First-principles data

| formula | space group | method | electrons per atom (filled shells, Sn 5p) | band centre from the Fermi level (filled shells, Sn 5p) [eV] |
|---|---|---|---|---|
| Sn₆Pt₂Pd | P3̄m1 | DFT (r2SCAN) | 2.5 | -3.95 |